[DFT (r2SCAN)] Cl substituting for Co at the Σ11 (113)[1-10] symmetric tilt grain boundary in fluorite CoSi2, 2.13 solute atoms per nm² (remark: the solute changed the boundary's structure): min. Cl-Co interatomic distance, d_min = 2.20 angstrom, min. Cl-Si interatomic distance, d_min = 2.28 angstrom, expansion normal to the boundary relative to the clean boundary = 0.24 angstrom